Task: estimate the r2SCAN result for PbCd2S2Te [Imm2, orthorhombic].
Answer: mean atomic volume 30.1 Å^3/atom

Q: What does MGGAC give for Zr2In2Ag2TeSe5 [Pm, monoclinic]?
A: The direction-averaged hole mass mh (harmonic mean) is 0.488 mₑ.

Q: What does SOGGA11 give for AuBa2P [Fm-3m, cubic]?
A: The bulk modulus B0 is 29 GPa.

Q: What does PBEsol give for FrScSe2 [P63/mmc]?
A: The electron effective mass is 0.51 mₑ.

Q: What does r2SCAN+D3(BJ)-ATM give for Ta2K3AsO9 [P-3m1, trigonal] (remark: without LO-TO splitting)?
A: The top zone-centre optical mode is 911 1/cm.

Q: What does WC give for ZnRuSrH6 [R3m, rhombohedral]?
A: The electron effective mass is 0.81 mₑ.

Q: What does r2SCAN give for magnesium cyanamide (MgCN2) [R-3m, rhombohedral] (+3% uniaxial strain along [0001], other dimensions held)?
A: The E(ε) − E(0) is 11.69 meV atom⁻¹ and the applied uniaxial stress (σ > 0 for tension) is 11.75 GPa.

Task: estimate the PBEsol result for Li2AgBiCl6 [R3].
Answer: θD from elastic constants 180.0 K

Q: What does rVV10 give for tantalum disulfide (TaS2) [R-3m, rhombohedral] (-2.4% uniaxial strain along [1-100], other dimensions held)?
A: The lowest zone-centre optic mode frequency (negative when imaginary) is 207.7 1/cm.

Task: estimate the HSE06+D3(BJ) result for NaTaOCl4 [C2] (-2.4% biaxial strain in the (100) plane, other dimensions held).
Answer: calculated smallest valence-to-conduction band gap at the same k-point 4.072 eV, E(ε) − E(0) 11.07 meV atom⁻¹ and average of the two in-plane principal stresses (tension taken as positive) -4.056 GPa

Q: What does PBEsol give for AgHg2InSeS3 [Cm]?
A: The E_form is -0.31 eV/atom.

Q: What does MS0 give for magnesium selenate (MgSeO4) [I-4, tetragonal]?
A: The electron effective mass is 0.68 mₑ.

Q: What does PBEsol give for Zr2C [P-3m1]?
A: The average DOS within approximately ±0.2 eV of the Fermi level is 0.694 states/eV per atom and the average vF is 2.873 10⁵ m/s.

Q: What does LAK give for AgPd3Zr2 [P4mm, tetragonal]?
A: The calculated band gap is 0.00 eV.

Q: What does r2SCAN-L give for TaIrPtZn [I-4m2]?
A: The average DOS within approximately ±0.4 eV of the Fermi level is 0.363 states/eV per atom.

Task: estimate the HSE06 result for Zn3MgSe2Te2 [P3m1, trigonal] (-2.4% biaxial strain in the (0001) plane).
Answer: length of lattice vector a 4.124 Å, cell parameter along the c axis 14.21 Å, ρ_calc 5.025 g/cm³, average nearest-neighbor distance ⟨dNN⟩ 2.537 Å, d_min(Te–first shell) 2.601 Å and first-shell Te bond distance (max.) 2.787 Å